Computed values

RPBE//rev-vdW-DF2 predicts that the hydrogenation of hfac* by N$_{2}$H$_{4}$* to hfacH* and NH$_{2}$NH* on Ir(211) (Hhfac: hexafluoroacetylacetone (enol), hfac: hexafluoroacetylacetonate) (remark: not checked against measurements) has a reaction energy with each species adsorbed separately of 0.16 eV. HSE06-D3(BJ)//r2SCAN+rVV10 gives the reaction SiH4 → SiH3* + H* (opening one of the surface's Si-O bonds) on a-SiO$_{2}$ in the dried state (surface concentration of free OH: 1.4/nm²) with Si sites that are strained and exposed (1.45 nm² cell) (remark: not checked against measurements; one patch of a glass that a learned potential made; the slab has a lower form) a reaction energy to the adsorbed products, relative to the separated reactants of -1.54 eV. r2SCAN+rVV10 gives the reaction [C7H5O]* + HfCp(NMe2)3 → NMe2* + [C7H5O]Hf(C5H5)(NMe2)2* (HfCp(NMe2)3 = (cyclopentadienyl)tris(dimethylamido)hafnium) at a full inhibitor layer of benzaldehyde (bound by benzaldehyde → C7H5O* + ½ H2; 2.5 per nm²) on Ru(0001) (clean surface) (1.57 nm² cell) (remark: not checked against measurements; a surface atom is drawn up, over an unknown barrier) a reaction energy to the adsorbed products, relative to the separated reactants of 1.17 eV. r2SCAN+rVV10//rev-vdW-DF2 gives the reaction Mo(N(CH3)2)4* → Mo(N(CH3)2)3* + N(CH3)2* on Mo(321) (remark: this method puts whole depositions too far uphill) a reaction energy with each species adsorbed separately of -2.41 eV. RPBE//rev-vdW-DF2 gives the W(110) surface reaction cyclo[CH$_{2}$CH$_{2}$CH$_{2}$CHCHCH]* → 1,3-cyclohexadiene* + H* (chd: 1,3-cyclohexadiene) (remark: not checked against measurements) a reaction energy with each species adsorbed separately of -0.39 eV.